Simulation summary

Ga2GeSiO7 (Cm, monoclinic) | DFT-r2SCAN | conduction-band effective mass 0.34 mₑ